DFT results

Ba2GeS4 (#11) / r²SCAN+rVV10 / nearest neighbours (Ge–S): 2.20 Å / nearest neighbours (Ba–S): 3.10 Å